DFT results

According to r2SCAN with semicore states, a Ga atom (bonded to 4 O at 1.83 to 1.88 Å) in InGaZnO4 (amorphous, low density, 4.75 g/cm³) (non-defective cell, melt-quench realization 5) (remark: such values missed their lab check; a learned potential made the glass) has a quadrupole coupling C_Q of ⁷¹Ga of -22.5 MHz.